Calculated properties

Calculations on CaBi₂O₆ (0001) [P3̄1m] (atoms: as cut) with r2SCAN+rVV10 yield a semilocal ionization energy of 4.11 eV and an electron affinity Eea calculated with a semilocal XC functional of 2.50 eV.